GGA-PBE gives Co$_{3}$Cu$_{2}$ [#156] a magnetic moment of 0.9 μB/atom.